compound	space group	system	theory	remark	result
CsCaSbBr6	P312	(11-20) surface plane, 3.7 Å thick	optB88-vdW	doubtful: it includes the strain energy of another functional's geometry	surface energy 0.24 J/m2
Ti6C3N2	C2/m	-	DFT (PBEsol)	-	energy of formation -1.35 eV/atom
LiYS2	I4_1/amd	-	optB86b-vdW	-	calculated widest gap near the Fermi level 1.992 eV; calculated gap between filled and empty levels 1.992 eV
Hf2NbAl	Cmcm	(010) surface plane, 9.9 Å thick	DFT (PBEsol)	-	work function 3.89 eV